DFT results

## orthorhombic Ga4Al3P4As3 (Imm2, No. 44)
PET-OMat-S (machine-learned potential) results
formation energy: -0.5 eV/atom

## orthorhombic Sc2Te2Se (Immm, No. 71)
DFT (r2SCAN) results
formation energy: -1.6 eV/atom

## monoclinic MoPt2Se6 (C2/m, No. 12)
hybrid DFT (HSE06) results
remark: doubtful: it includes the strain energy of another functional's geometry
formation energy: -0.4 eV/atom

## tetragonal Hg2ZnTe3 (I4/mmm, No. 139)
r2SCAN+D3(BJ) results
formation energy: -0.1 eV/atom

## orthorhombic Mn3AlB4 (Pmmm, No. 47)
SevenNet-l3i5 (machine-learned potential) results
remark: doubtful: it relaxed to a cell whose proportions differ from the given one's by over 8%
formation energy: -0.4 eV/atom

## Fe2Ni3Pd4 (C2/m)
hybrid DFT (HSE06) results
remark: doubtful: it includes the strain energy of another functional's geometry
formation energy: -0.3 eV/atom

## SbSeBr (P3m1)
rev-vdW-DF2 results
formation energy: -0.5 eV/atom

## monoclinic Hf4Ni3Au (Pm, No. 6)
r2SCAN+rVV10 results
remark: doubtful: it includes the strain energy of another functional's geometry
formation energy: -0.5 eV/atom

## tetragonal MgLi2GeS4 (I-42m, No. 121)
r2SCAN-L results
formation energy: -1.2 eV/atom

## Ti2BiSb3 (Fmm2)
DFT (PBEsol) results
formation energy: -0.4 eV/atom

## cubic TaRuFeIn (F-43m, No. 216)
AM05 results
formation energy: -0.2 eV/atom

## tetragonal UGeO4 (I4_1/amd, No. 141)
DFT (PBEsol) results
formation energy: -2.4 eV/atom